Calculated properties

When the reaction O-HfCl(OH)2* + H2O → O-Hf(OH)3* + HCl (co-reactant's ligand exchange; following O-H* + HfCl4 → O-HfCl3* + HCl and then O-HfCl3* + H2O → O-HfCl2(OH)* + HCl and then O-HfCl2(OH)* + H2O → O-HfCl(OH)2* + HCl; the grafted Hf is bonded to one O and one OH of the surface) on SiO2(101) surface (α-cristobalite) bearing 4.9 OH/nm² as single silanols (1.63 nm² cell) is calculated with HSE06-D3(BJ)//r²SCAN+rVV10 (remark: not checked against measurements), the adsorption energy before reaction (negative if bound) is -0.70 eV, the net reaction energy including product desorption, from separated reactants to separated products is 0.44 eV, the reaction energy from separated reactants to adsorbed products, before desorption is 0.05 eV and the energy needed to release the adsorbed product into the gas phase is 0.39 eV.

We ran r²SCAN+rVV10 on the reaction SiH4(g) → SiH3* + H* (dissociative adsorption; SiH3 goes to the Al adatom and H to the N rest atom) at an adatom and the nearest rest atom (bare Al and bare N) on clean AlN(000-1)-2×2 with Al adatoms (1.00 nm² cell) (remark: not checked against measurements) and found that its adsorption energy before reaction (negative if bound) is -0.66 eV, its ΔE_rxn from the separated reactants to the product is -2.61 eV and its best-site reaction energy, separated reactants to product (best of the sites found) is -3.06 eV.

When the etch step (*Si)3SiH + MeOH(g) → (*Si)3Si(OCH3) + H2(g) (MeOH replacing H) on H-terminated Si(111) with one H per top-layer Si atom (1.15 nm² cell) is calculated with ωB97M-V//r²SCAN+rVV10 (remark: not checked against measurements), the adsorption energy before reaction (negative if bound) is -0.21 eV, the reaction energy ΔE = E(separated products) − E(separated reactants) is -0.67 eV, the reaction energy from the separated reactants to the adsorbed products, before desorption is -0.73 eV and the energy of the desorbed gaseous product relative to its adsorbed state is 0.06 eV.

We ran rev-vdW-DF2//r²SCAN+rVV10 on the etch step *HfCl2 + HCl(g) → *HfCl2-Cl + H (on 1 O) (HCl splitting its H-Cl bond) on chlorinated monoclinic HfO2 (-111) slab, with terminal Cl at 2.3 per nm² and bridging Cl at 6.9 per nm² (at a site where one Hf atom starts bonded to O at 1.98, O at 2.03, O at 2.06, O at 2.17, O at 2.31, Cl at 2.42, Cl at 2.73 Å, 1.31 nm² cell) (remark: not checked against measurements; includes the strain of a crowded layer) and found that its adsorption energy before reaction (negative if bound) is -0.26 eV and its ΔE from the separated reactants to the product is 1.85 eV.